Calculations on Sc$_3$IrRuTl (I4/mmm) with SG4 yield a volume of 18.2 Å³/atom. With MACE-MPA-0 (machine-learned potential), we obtain for Ca$_2$NiPtGa (Imm2) (under an applied pressure of 6 GPa) a volume of 19.0 Å³/atom.